Within RPBE on r2SCAN geometries, an In dopant on a Si site in zirconium disilicide (Cmcm, no. 63) (lowest-energy inequivalent site) (remark: not checked against measurements) is found to have a solution energy (against bulk In and bulk Si) of 0.83 eV.